With DFT-r2SCAN, we obtain for orthorhombic Au₃Mg₂ [Fdd2, orthorhombic] a Fermi-level DOS projected onto Au 5d orbitals (per eV per Au atom) of 0.053.
Calculations on hexagonal C₂PSTa₄ [P-6m2, hexagonal] with DFT-r2SCAN yield a Fermi-level DOS projected onto Ta 5d orbitals (per eV per Ta atom) of 0.49, a Fermi-level DOS projected onto C 2p orbitals (per eV per C atom) of 0.071, a Fermi-level DOS projected onto P 3p orbitals (per eV per P atom) of 0.12 and a Fermi-level DOS projected onto S 3p orbitals (per eV per S atom) of 0.13.
Calculations on Fe2CrAl [P4/mmm] with DFT-r2SCAN yield a Fermi-level DOS projected onto Fe 3d orbitals (per eV per Fe atom) of 0.80, a Fermi-level DOS projected onto Cr 3d orbitals (per eV per Cr atom) of 1.05 and a Fermi-level DOS projected onto Al 3p orbitals (per eV per Al atom) of 0.18.
Calculations on La2SbO [P4/nmm] with r2SCAN+rVV10 yield a Fermi-level DOS projected onto La 5d orbitals (per eV per La atom) of 0.84, a Fermi-level DOS projected onto La 4f orbitals (per eV per La atom) of 0.10, a Fermi-level DOS projected onto Sb 5s orbitals (per eV per Sb atom) of 0.003, a Fermi-level DOS projected onto Sb 5p orbitals (per eV per Sb atom) of 0.061 and a Fermi-level DOS projected onto O 2p orbitals (per eV per O atom) of 0.039.
With DFT-r2SCAN, we obtain for LaZn3Si2 [C2/m] a Fermi-level DOS projected onto La 5d orbitals (per eV per La atom) of 0.57, a Fermi-level DOS projected onto La 4f orbitals (per eV per La atom) of 0.16, a Fermi-level DOS projected onto Zn 3d orbitals (per eV per Zn atom) of 0.009 and a Fermi-level DOS projected onto Si 3p orbitals (per eV per Si atom) of 0.17.
With DFT-r2SCAN, we obtain for orthorhombic MnNi₃ [Pmmm, orthorhombic] a Fermi-level DOS projected onto Mn 3d orbitals (per eV per Mn atom) of 0.24 and a Fermi-level DOS projected onto Ni 3d orbitals (per eV per Ni atom) of 0.71.
Calculations on cubic Ag₃F₁₂Mg₄ [Im-3, cubic] with DFT-r2SCAN yield a Fermi-level DOS projected onto Ag 4d orbitals (per eV per Ag atom) of 3.58 and a Fermi-level DOS projected onto F 2p orbitals (per eV per F atom) of 0.36.
Calculations on orthorhombic BaCaPd [Pmma, orthorhombic] with r2SCAN+rVV10 yield a Fermi-level DOS projected onto Ba 5d orbitals (per eV per Ba atom) of 0.50, a Fermi-level DOS projected onto Ca 3d orbitals (per eV per Ca atom) of 0.12 and a Fermi-level DOS projected onto Pd 4d orbitals (per eV per Pd atom) of 0.038.